Computed values

Q: What does HSE06 hybrid DFT give for the (010) surface of GdO2 in C2/m (7.8 Å film) (remark: doubtful: it includes the strain energy of another functional's geometry)?
A: The E_surf is 1.22 J m-2.

Q: What does r2SCAN meta-GGA give for the (001) surface plane of Y2GeAs in Cmcm (d_slab = 7.9 Å)?
A: The E_surf is 1.25 J m-2.

Task: estimate the DFT (PBEsol) result for the (110) surface plane of ZrTa5Nb4 in P4/mmm (d_slab = 9.3 Å).
Answer: E_surf 2.29 J m-2

Task: estimate the DFT (PBEsol) result for the (100) surface plane of Hg2ZnO3 in Cmc21 (d_slab = 15.8 Å).
Answer: E_surf 0.47 J m-2

Q: What does r2SCAN meta-GGA give for the (110) surface of In2Ti2O7 in C2/m (5.2 Å film)?
A: The E_surf is 1.05 J m-2.

Task: estimate the r2SCAN meta-GGA result for the (110) surface plane of LaPt2SnP in P4/nmm (d_slab = 8.9 Å).
Answer: E_surf 0.97 J m-2

Task: estimate the vdW-DF-cx result for the (101) surface of BaFe2Se4 in I4/m (4.3 Å film) (remark: not the ground state; doubtful: it includes the strain energy of another functional's geometry).
Answer: E_surf 0.66 J m-2

Q: What does SevenNet-l3i5 (machine-learned potential) give for the (110) surface plane of Hf3ZrC4 in P4/mmm (d_slab = 9.2 Å)?
A: The E_surf is 1.85 J m-2.

Q: What does MACE-MPA-0 (machine-learned potential) give for the (11-20) surface plane of In2Al3P5 in R3m (d_slab = 4.0 Å)?
A: The E_surf is 0.58 J m-2.

Task: estimate the PET-OMAD-S (machine-learned potential) result for the (001) surface plane of Au8ZnAl2 in P-1 (d_slab = 19.8 Å).
Answer: E_surf 0.95 J m-2

Q: What does PET-OMat-S (machine-learned potential) give for the (010) surface of InGa4As4Sb in Cm (6.2 Å film)?
A: The E_surf is 0.51 J m-2.

Task: estimate the r2SCAN+SOC result for the (101) surface plane of Ta4Pt5Zn in P4/mmm (d_slab = 8.3 Å) (remark: doubtful: it includes the strain energy of another functional's geometry).
Answer: E_surf 2.61 J m-2